Calculated properties

According to HSE06, Li2VF6 (P42/mnm) has a largest atomic moment of 0.77 μB, a magnetisation of 0.12 T and a lead of parallel spins over the best other order of 0.0 meV per magnetic atom.
At the HSE06 level, rhombohedral BiFeO₃ (R3c, #161) shows a largest atomic moment of 3.93 μB, a magnetisation of 0.00 T and a lead of parallel spins over the best other order of -188 meV per magnetic atom. In the lab, it shows an ordered moment of 3.75 μB (R3c, for Fe). In the lab, BiFeO3 (R3c) shows a saturation magnetisation of 0.01488 T (film, 298 K, weak ferromagnetism, maximum field 2387 kA/m).